| Formula | Symmetry | Case | experiment | Theory | Remark | Result |
|---|---|---|---|---|---|---|
| Mg<sub>5</sub>PbSe<sub>4</sub>Te<sub>2</sub> | #8 | - | - | DFT (PBEsol) | - | effective mass of electrons 0.55 m0 |
| wurtzite CdSe (11-20) surface | - | 8.6 Å thick film | CdSe (P63mc): electron affinity 4.95 eV (approximate value) | DFT (PBEsol) | - | CBM depth below vacuum 4.28 eV |
| InAlPSb | R3m | (11-20) surface, 8.5 Å film | - | DFT (PBE) | doubtful: it includes the strain energy of another functional's geometry | surface energy γ 0.52 J m⁻² |
| Pb<sub>2</sub>Se<sub>2</sub>SnTe (010) surface | #44 | 6.2 Å thick film | - | DFT (PBE) | - | CBM depth below vacuum 3.19 eV |
| As<sub>3</sub>GaIn<sub>3</sub>P | #25 | neutral indium on the gallium site (InGa), vs. pure elements, 32 atoms/cell | - | DFT (PBEsol) | - | ΔE<sub>f</sub> 0.23 eV |
| GeSi3 | P21/m | - | - | DFT (PBE) | - | lattice parameter a 6.445 Å; length of lattice vector b 3.902 Å; length of lattice vector c 6.758 Å; crystallographic density D<sub>x</sub> 3.066 g/cm3; average nearest-neighbour interatomic distance 2.384 Å; angle between the a and c axes of the conventional cell 90.03 degrees |
| C<sub>2</sub>N<sub>3</sub>Ti<sub>5</sub> | #12 | - | - | DFT (PBE) | - | lattice parameter a 10.04 Å; length of lattice vector b 3.025 Å; length of lattice vector c 7.423 Å |
| Li18Si5Ge3 | P3m1 | - | - | PW91 | - | volume 15.5 Å3/atom |
| Cd<sub>3</sub>SeTe<sub>2</sub> (11-20) surface | #156 | 4.5 Å thick film | - | DFT-LDA | - | surface energy γ 0.32 J m⁻² |
| Co2GeSi | P21 | (001) surface, 4.5 Å film | - | SevenNet-l3i5 (machine-learned potential) | - | surface energy γ 1.65 J m⁻² |
| wurtzite AlP | #186 | tellurium substitutional on phosphorus (TeP), on 1 of 18 sublattice sites | - | DFT (PBE) | doubtful | energy of substitution 1.69 eV |
| AlN<sub>6</sub>Sc<sub>4</sub>Y | #12 | - | - | DFT (PBE) | - | volume 11.7 Å3/atom |